| Crystal | Space group | Theory | Energy relative to the composition-weighted average of InSb and AlSb in their F-43m forms [meV per atom] |
|---|---|---|---|
| AlInSb2 | P-4m2 | MACE-MPA-0 (machine-learned potential) | 4.359 |
| ordered Al0.25In0.75Sb | #215 | PBE | 8.329 |